Computed values

| crystal | space group | theory | directionally averaged hole effective mass (harmonic mean) [m₀] |
|---|---|---|---|
| ScGaWO₆ | P3̄1c | r2SCAN+D3(BJ)-ATM | 1.091 |
| HfGe₄SiN₈ | R3m | r2SCAN | 0.637 |